First-principles data

hydroxylated (0001) surface of α-Al2O3 with a bridging OH density of 15.3 nm⁻², F atom (bonded to Mo) of intact adsorbed MoF6, surface coverage 0.73 nm⁻² by PBEsol ΔSCF on r²SCAN+rVV10 geometries (remark: its lab check passed, but had no case like this; a bond of the surface opens; less sure, as electrons probably drifted into a level that the hole pulls down; a charge-transfer final state, so the main line may lie higher) -> F 1s BE (vs. E_vac of the adsorbate-free surface, one-point calibration to experiment) 689.24 eV
monoclinic hafnium(IV) oxide (space group P2_1/c, No. 14), Al-on-Hf substitution (Al_Hf), Q = +1, S = 1, ~C1 by PBEsol on HSE06 geometries (remark: a lower, rearranged state exists) -> summed spin population Σρ(Al) -0.01 electrons, summed spin population Σρ(Hf) -0.06 electrons, summed spin population Σρ(O) 2.06 electrons
single ruthenium adatom at the Ta-substituted A step (square microfacet) of Ru(0001), Ta in every third edge site by transition-state theory on PBEsol (remark: the same calculation in r2SCAN+rVV10 missed its lab check on barriers; the added element's arrangement is assumed) -> k_edge per path for hopping along the step foot (T = 25 °C) 8.2e-09 s⁻¹, k_edge per path for hopping along the step foot (T = 100 °C) 0.00013 s⁻¹, k_edge per path for hopping along the step foot (T = 250 °C) 7.8 s⁻¹, k_edge per path for hopping along the step foot (T = 400 °C) 3500 s⁻¹
gaseous SnMe2(OH), name: hydroxodimethyltin by ωB97M-V without VV10//ωB97X-D3(BJ) (remark: not checked against measurements) -> isotropic static electronic polarizability 11.4 Å³
β-Si3N4 (space group P63/m), interstitial Au, charge -2, spin 1/2, about Cs symmetry, nucleus: Si with 4 N at 1.69 to 1.75 Å, 3.17 Å from the atom with the most spin, mean of 2 alike by PBEsol on HSE06 geometries (remark: this charge is never the stable one; the isotropic part lacks core polarization) -> isotropic ²⁹Si hyperfine parameter A_iso -60.8 MHz, ²⁹Si dipolar hyperfine coupling T (A∥ = a_iso + 2T) -2.81 MHz
the reaction HBr* → Br* + H* on Mo(110) precovered with 3.6 Br per nm², 1.12 nm² cell by harmonic transition-state theory on rev-vdW-DF2 (remark: this method missed its lab check on clean surfaces' barriers; the saddle is mainly another motion than the bond's breaking) -> log10 of the forward rate coefficient in s⁻¹ at 200 °C 12.8, log10 of the forward rate coefficient in s⁻¹ at 300 °C 12.8, log10 of the forward rate coefficient in s⁻¹ at 400 °C 12.8, log10(k_rev/s⁻¹) at 300 °C, per site at unit coverages -6.7
monoclinic (P21/c) HfO2 with La on 12.5% of the cation sites, Ge on 6.25% of the cation sites and compensating vacancies on 3.12% of the O sites, stress-free, one quasi-random Hf26La4Ge2O62 cell by DFT-PBEsol (remark: not checked against measurements; the monoclinic phase is strongly distorted) -> calculated Eg (counting any defect levels) 3.35 eV
glassy InGaZnO4, O atom (bonded to 2 In, 1 Ga and 1 Zn; 2.70 Å from the defect) at an O vacancy holding two H (charge +2; as one H on metal and a hydroxyl; the missing O was bonded to 2 Ga and 1 Zn; nearest metals Ga at 2.0 Å, Zn at 2.1 Å, Ga at 2.5 Å, Ga at 3.1 Å and In at 3.4 Å) by DFT-r2SCAN (remark: not checked against measurements; a learned potential made the glass; without the cell's charged background, about 0.2 eV higher per unit of positive charge; with the core hole its sign may differ) -> initial-state ΔBE(O 1s) vs. the O mean in the defect-free film 0.52 eV, defect-induced initial-state shift in the O 1s binding energy of the same atom 0.15 eV
the gas-phase dissociation BCl(OH) → B(OH) + Cl by PBE0-D3(BJ)//ωB97X-D3(BJ) (remark: not checked against measurements) -> BDE(0 K) 3.41 eV
perovskite BaTiO3 with 5 Hf for Ti in 8 formula units, one quasi-random cell, stress-free, space group Amm2, pseudocubic axes a ≤ b ≤ c, single domain at 0 K and fixed strain by DFT-PBEsol (remark: not checked against measurements; the cell is polar, so this may be a frozen ferroelectric's response; its symmetry isn't settled) -> a-axis relative permittivity between −1 and +1 MV/cm 72.3, change in a-axis polarization from 0 to 1 MV/cm 6.32 μC/cm2, energy-storage density W at E = 1 MV/cm (E ∥ a) 3.05 J/cm³
p(2×2)-reconstructed clean Si(100) with buckled dimers, one impact of a neutral 50 eV Ar atom, incident at 75° from the normal, on a line that passes 0.90 Å from Si at the top and 1.96 Å from Si 0.7 Å below the top, slab at 0 K, depths below the host's highest atom, negative above it by r²SCAN molecular dynamics (remark: one trajectory, not a mean) -> nearest-neighbor distance dNN of the projectile at 26 fs 3.01 angstrom, nearest-neighbor distance dNN of the projectile at 30.2 fs 3.17 angstrom, nearest-neighbor distance dNN of the projectile at 51.2 fs 2.51 angstrom, nearest-neighbor distance dNN of the projectile at 61.8 fs 1.58 angstrom, nearest-neighbor distance dNN of the projectile at 69.6 fs 2.18 angstrom, nearest-neighbor distance dNN of the projectile at 88.8 fs 2.60 angstrom
CH2CHCHC adsorbed on Ir(211) by RPBE//rev-vdW-DF2 (remark: the same calculation in rev-vdW-DF2 missed its lab check) -> formation energy with CH4(g) and H2(g) as reference states 4.12 eV
an isolated pair of neutral Sb and Re atoms, lowest electronic state found by scalar-relativistic r²SCAN -> energy difference ΔE between the second-lowest and lowest electronic configurations found at a separation of 0.4 Å 0.42 eV, energy difference ΔE between the second-lowest and lowest electronic configurations found at a separation of 0.45 Å 0.85 eV, energy difference ΔE between the second-lowest and lowest electronic configurations found at a separation of 1.4 Å 0.38 eV, energy difference ΔE between the second-lowest and lowest electronic configurations found at a separation of 1.6 Å 0.10 eV, energy difference ΔE between the second-lowest and lowest electronic configurations found at a separation of 1.8 Å 0.61 eV, energy difference ΔE between the second-lowest and lowest electronic configurations found at a separation of 2 Å 0.41 eV
the first transition state in the aqueous cleavage of the Ge-Si bond of GeH(OH)2-SiH3 (a cluster model of SiGe) by F⁻, 3 further explicit waters, etchant at 1 mol/L, associative path; at this point: Ge-F forms by ωB97M-V/SMD//B3LYP-D4 -> Wiberg bond index (WBI) for the Ge-Si bond to the departing group 0.94, IAO partial charge of the central Ge 1.02 e, intrinsic atomic orbital (IAO) charge of the departing silicon 0.40 e, Ge-F Wiberg bond order (forming bond) 0.11
gas-phase ion-pair formation e⁻ + HfCp2H2 → HfCpH2⁺ + Cp⁻ + e⁻ by ωB97M-V//ωB97X-D3(BJ) (remark: not checked against measurements) -> Eth (thermochemical, 0 K) 9.46 eV
non-crystalline In–Ga–Zn oxide with [In]:[Ga]:[Zn] = 2:3:1, O atom (bonded to 2 In and 1 Ga; 3.15 Å from the defect) at an O vacancy (charge 0; the missing O was bonded to 1 In and 2 Ga; nearest metals In at 1.4 Å, Ga at 2.0 Å, Ga at 2.5 Å, Zn at 3.5 Å and Ga at 3.5 Å) by LAK on r²SCAN geometries (remark: such values missed their lab check; a learned potential made the glass) -> ¹⁷O C_Q 5.01 MHz
MgO (space group Fm-3m), interstitial H next to interstitial H, charge -1, spin 1/2, about D2h symmetry, nucleus: Mg with 2 H at 1.76 Å and 4 O at 2.03 to 2.14 Å, 1.76 Å from the atom with the most spin, mean of 2 alike by PBEsol on HSE06 geometries (remark: this charge is never the stable one; the isotropic part lacks core polarization) -> isotropic HFCC of magnesium-25 4.53 MHz, dipolar hyperfine constant b(²⁵Mg) with A∥ = a + 2b -0.55 MHz
H-covered diamond(001)-2×1, reaction CH3(g) + H* → CH4(g) (abstraction by a radical) at a surface C atom, surface supercell of 1.01 nm² by ωB97M-V//r²SCAN+rVV10 with a CCSD(T) cluster correction (remark: not checked against measurements) -> precursor-state adsorption energy before reaction (negative = bound) -0.13 eV, energy of the separated products relative to the separated reactants -0.01 eV, reaction energy ΔE, separated reactants → adsorbed products (before desorption) -0.17 eV, E_des (product) 0.16 eV
gas-phase reaction Cu(dmap)2 + H2O → Cu(OH)(dmap) + Hdmap, dmap: 1-dimethylamino-2-propoxo by ωB97M(2)//PBE0-D3(BJ) (remark: not checked against measurements; the saddle lies below the separated products; the barrier from the reactants' complex may be much higher) -> one-step activation enthalpy at 298 K relative to the separated reactants 8.5 kJ mol⁻¹
Sn–Hg pair (neutral atoms, isolated), lowest-energy state found, with respect to the isolated atoms by scalar-relativistic LDA (remark: not checked against measurements) -> interaction energy at a separation of 1.5 Å 37.60 eV, interaction energy at a separation of 1.6 Å 24.00 eV, interaction energy at a separation of 1.8 Å 9.304 eV, interaction energy at a separation of 2 Å 3.011 eV, interaction energy at a separation of 2.2 Å 0.385 eV, interaction energy at a separation of 2.4 Å -0.619 eV
wurtzite beryllium monoxide (space group P6_3mc, No. 186), interstitial Ni atom (Ni_i) by DD-RSH-CAM (remark: a lower state may be missing; a further charge may be stable; this method missed its lab check) -> lowest stable charge state -2 e
α-cristobalite SiO2(101) with 4.9 Q³ silanols/nm², N atom (in C6H16HfN2; bonded to 2 C and Hf; one of 2 alike) of the adsorbed product of the step O-H* + O-Hf(NEtMe)3* → (O)2Hf(NEtMe)2* + HNEtMe (earlier: Hf(NEtMe)4 binds at O-H and loses NEtMe as HNEtMe), surface coverage 0.61 nm⁻² by PBEsol ΔSCF on r²SCAN+rVV10 geometries (remark: its lab check passed, but had no case like this; the product may have lower forms) -> N 1s BE (vs. E_vac of the adsorbate-free surface, one-point calibration to experiment) 403.54 eV
bixbyite dysprosium sesquioxide, Ga-on-Dy substitution (Ga_Dy), site 8a, first shell 6 × O at 2.28 Å on average, μi = μi(elemental) by r²SCAN with HSE06 band edges (remark: the guest's 4f shell is frozen; not checked against measurements) -> energy of defect formation with the Fermi level at the gap centre 5.30 eV, favored charge state for the Fermi level at the gap center 0.00 e
adsorbed AlF on Al/Co-terminated CoAl(110) by optB88-vdW//rev-vdW-DF2 (remark: the same calculation in rev-vdW-DF2 missed its lab check) -> chemisorption or physisorption energy (negative if bound) -2.75 eV, formation energy E_f with respect to solid aluminum and gaseous HF and H2 -2.91 eV